Within HSE06 on r2SCAN geometries, a Ga atom (bonded to 4 O; 2.33 Å from the defect) at interstitial H (charge -1; as a hydroxyl; nearest metals Ga at 2.3 Å, Ga at 2.4 Å, Ga at 3.0 Å, Ga at 3.0 Å and Ga at 3.1 Å) in a-InGaZnO4 at a low density of 5.53 g/cm³ (remark: such values missed their lab check; a learned potential made the glass; metals trap two of the electrons, and in HSE06 such forms are almost never as stable as charge +1; includes a lasting rearrangement of the glass) is found to have a quadrupole coupling C_Q of ⁷¹Ga of 22.7 MHz.